Computed values

LDA (VWN) predicts that NbVS$_2$Se$_2$ (P-3m1, trigonal) (no spin) (remark: doubtful: it includes the strain energy of another functional's geometry) has an energy relative to the solution obtained from ferromagnetic initial spins of -30.91 meV per V atom. r²SCAN+SOC predicts that ordered SrMgSi$_{0.5}$Ge$_{0.5}$ (Ima2, orthorhombic) (remark: doubtful: it includes the strain energy of another functional's geometry) has an energy per atom referenced to the P4mm atomic arrangement of -0.035 meV per atom. GFN1-xTB (tight binding) predicts that HfIr7 (Fm-3m) has a lowest optical phonon frequency at Γ (imaginary shown as negative) of 61.15 cm-1. HSE predicts that Cs$_4$AuH$_3$ (Fmmm, orthorhombic) (Fmm2 order) has a ΔE$_f$ of -0.17 eV atom⁻¹. r²SCAN predicts that CsCl-type cobalt monosilicide (Pm-3m, cubic) (-3% biaxial strain in the (001) plane) has a volume of 10.4 A^3/atom. r²SCAN predicts that Al3B2N3As2 (R3m) has a volume of 12.6 A^3/atom. PET-OMat-S (machine-learned potential) gives Cs$_2$InCl$_5$ (P4/mmm, tetragonal) an elastic stiffness constant C$_{44}$ of 3.38 GPa, a ν (Hill average) of 0.287, a polycrystalline longitudinal sound velocity of 2.306 km/s, a speed of sound (shear waves, polycrystal) of 1.260 km/s and a Θ$_D$ (elastic) of 124.2 K. HISS+SOC predicts that SrAu2Sn2 (P4/nmm) (on the lattice of SrAu2Zn2) (remark: doubtful) has an average DOS within approximately ±0.2 eV of the Fermi level of 0.317 states/eV per atom.